First-principles data

At the r2SCAN on r2SCAN+rVV10 geometries level, an S atom (in F2S; bonded to 2 F, and to O and Ir of the surface) of reacted SF4 (split into F2OS (with O from the slab, on Ir) and 2 × F (on Ir)) on (2×2)-O_fcc/Ir(111) at θ_O = 0.25 (at a coverage of 0.98/nm²) (remark: other products may be lower) shows a net Bader charge of the sulfur atom in the ground state of 2.61 e, a Bader charge of S with the core hole (hole charge included) of 1.98 e and a Bader electrons gained by the adsorbate upon core-hole creation (overestimates the charge transfer) of 1.22.
According to r2SCAN + defect scattering theory, a silicon-on-titanium antisite (Si$_{Ti}$) in titanium monosilicide in Pnma, orthorhombic (remark: not checked against measurements; only the initial slope, as a whole at.% may add far less) has a direction-averaged residual resistivity per atomic percent in the dilute limit of 76.6 μΩ cm per at.%, a specific residual resistivity along the a axis (dilute limit) of 81.6 μΩ cm per at.%, a residual resistivity increase per at.% of defects along [010], dilute limit of 70.8 μΩ cm per at.% and an out-of-plane (c-axis) residual resistivity per at.%, dilute limit of 77.5 μΩ cm per at.%.
According to r2SCAN, an O atom (bonded to 1 In, 1 Ga and 1 Zn; to 1 In, 1 Ga and 2 Zn without the defect; 2.93 Å from the defect) at an O vacancy (charge +2; the missing O was bonded to 1 Ga and 2 Zn; nearest metals Zn at 2.3 Å, Zn at 3.0 Å, Ga at 3.4 Å, Zn at 3.5 Å and Ga at 3.6 Å) in amorphous InGaZnO4 (remark: not checked against measurements; a learned potential made the glass; includes a lasting rearrangement of the glass; without the cell's charged background, about 0.2 eV higher per unit of positive charge; with the core hole its sign may differ) has an O 1s XPS binding energy shift (initial-state approximation) referenced to the mean of all O sites in the defect-free film of -0.18 eV and an initial-state oxygen 1s core-electron binding energy minus that of the same atom without the defect of -0.72 eV.
According to ωB97M-V//ωB97X-D3(BJ), gaseous GeF4(OMe2) (name: (dimethyl ether)tetrafluorogermanium) (remark: not checked against measurements) has a vertical ionisation energy (VIE) of 11.72 eV, an adiabatic ionisation energy (cation relaxes to weakly associated fragments) of 10.04 eV, an adiabatic electron affinity (optimised anion fragmented but still loosely held together) of 1.29 eV and a vertical detachment energy of the anion (weakly bound fragments) of 3.96 eV.
According to transition-state theory on optB88-vdW//r2SCAN+rVV10, aniline adsorbed on amorphous Al2O3 with 7.2 OH per nm² (1.11 nm² cell, gas at 10 Pa) (remark: not checked against measurements; one patch of a glass that a learned potential made; the slab has a lower form) has a log₁₀ of the equilibrium fractional surface coverage of the undissociated molecule at 250 °C, reactions excluded of -0.5.
According to r2SCAN+rVV10, the reaction HfI4 → HfI3* + I* at a full inhibitor layer of acetylacetone (enol) (bound by Hacac → C5H7O2* + ½ H2; 2.5 per nm²) on Ru (0001), bare (1.57 nm² of surface per supercell) (remark: not checked against measurements; from a constrained structure, not a true saddle; the inhibitors move aside, over an unknown barrier) has a TS energy relative to separated reactants of -2.17 eV and an inhibitor-induced shift in transition-state energy (inhibited minus uninhibited surface, each at its best site) of 3.41 eV.
According to DD-r2SCAN, the oxygen–fluorine complex (O$_{i}$–F$_{C}$) in 4H-silicon carbide in P6$_3$mc, hexagonal (most stable configuration of each charge state) (remark: not checked against measurements) has an algebraically smallest eigenvalue of P$_{ij}$, the elastic dipole tensor, in the +1 charge state with E$_F$ at the valence-band edge (positive if the crystal expands) of 6.1 eV, an intermediate principal value of the elastic dipole tensor (positive = expansive) for charge state +1, Fermi level at the VBM of 9.8 eV and a largest eigenvalue of the defect force-dipole tensor at charge +1, with the Fermi level at the valence band edge (positive when the defect expands the lattice) of 25.4 eV.
At the ωB97X-D3(BJ) level, the transition state for formation of Rh(SiHCl$_2$)(CO)$_2$ and HCl from RhCl(CO)$_2$ and SiH$_2$Cl$_2$ by homogeneous vapor-phase silylation (singlet channel, step 1 out of 2) shows an absolute value of the imaginary frequency of 43 cm-1, a Rh–H distance for the extra bond between the two reactants of 1.75 Å, a Mayer bond order for the additional inter-reactant Rh-H bond of 0.29 and a Hirshfeld charge of the first reactant fragment of -0.09 e.
According to RPBE, nickel replacing copper (Ni$_{Cu}$) in CuAl intermetallic in C2/m, monoclinic (Cu site with multiplicity 2 and Wyckoff letter a, axes chosen so that β = 125°) (remark: not checked against measurements) has a relative formation energy of Ni (most stable site = 0) under extreme Cu-rich conditions, at which a native defect forms at no energy cost of 0.13 eV, a relative formation energy of Ni (most stable site = 0) under extreme Al-rich conditions, at which a native defect forms at no energy cost of 0.13 eV and a formation energy above that of the most favorable Ni site, for chemical potentials at the middle of their allowed range of 0.13 eV.
At the ωB97M-V//ωB97X-D3(BJ) level, the gas-phase electron-impact dissociative ionization Mo(C₂H₄)(CO)₄ + e⁻ → C₂H₄⁺ + Mo(CO)₄ + 2e⁻ (remark: not checked against measurements) shows a thermochemical threshold E$_{th}$(0 K) of 11.52 eV.
At the rev-vdW-DF2 level, the reaction Co(CH3C(O)CHC(CH2)O)(acac)* → Co(acac)* + CH3C(O)CHC(CH2)O* on Al/Co-terminated CoAl(110) (acac: acetylacetonate) (remark: this method missed its lab check; the program warned about an electronic state; the barrier may be far too high, as the path may not begin at the reactant's lowest pose; DFT didn't follow the whole path) shows a reaction barrier measured from the adsorbed reactant of 0.68 eV.
At the HSE06 on r2SCAN geometries level, an O atom (of a hydroxyl; neighbours In at 2.12 Å (which has 5 O), In at 2.23 Å (6 O), In at 2.25 Å (6 O); H at 0.984 Å; 0.98 Å from the defect) at interstitial H (charge -1; as a hydroxyl; nearest metals In at 2.6 Å, In at 2.6 Å, In at 2.6 Å, In at 2.8 Å and In at 3.1 Å) in a-InGaO (In:Ga = 3:1) (remark: such values missed their lab check; a learned potential made the glass; it may ionize in a larger cell; metals trap two of the electrons, and in HSE06 such forms are almost never as stable as charge +1; includes a lasting rearrangement of the glass) shows a ¹⁷O quadrupolar coupling constant C_Q of -6.04 MHz and a quadrupolar asymmetry of 0.24.
At the r2SCAN-D4/SMD//B3LYP-D4 level, F⁻-induced Si–N bond scission in SiF$_3$-NHSiH$_3$ (a cluster representing silicon nitride) in water (3 extra explicit H2O, [etchant] = 1 M, associative pathway) (remark: this method missed its lab check; in ωB97M-V/SMD it lies below a neighboring minimum, so is no barrier from that side; the vibrations don't confirm a saddle) shows a Gibbs free energy change at 25 °C from the separated reactants to transition state 1 (Si-F bond-forming step) of 15.6 kJ mol⁻¹.
According to rev-vdW-DF2, the reaction CH2OH* → CHOH* + H* on Al-terminated γ-TiAl(110) has a stretched C-H bond length in the TS geometry (bond breaking) of 1.54 Å, an abs(ν$_{imag}$) at the TS, rigid slab of 1141 cm-1, a net charge on the adsorbate at the saddle point (Bader partitioning) of -1.63 e and a change in forward activation energy on including zero-point energy of -0.19 eV.
At the RPBE-D3//r2SCAN+rVV10 level, AlCl3 adsorbed on hydroxylated anatase TiO2(001), with 4.7 terminal OH per nm² (coverage 0.78 per nm², intact) (remark: not checked against measurements; the real surface's reconstruction is left out; counts from the monomer, though the vapour can be largely dimers) shows an adsorbate binding energy E$_b$ (more negative = stronger binding) of -1.97 eV.
At the PBEsol ΔSCF on r2SCAN+rVV10 geometries level, a C atom (in a molecule with no bond to the surface; bonded to 3 H and C; one of 4 alike) of intact adsorbed Si(OEt)4 on α-cristobalite SiO$_2$(101) surface with 4.9 single silanol groups per nm² (at a coverage of 0.61/nm²) (remark: not checked against measurements) shows a core-level C 1s binding-energy shift (relative to C bonded to 3 H and C in gaseous Si(OEt)4) of 0.17 eV.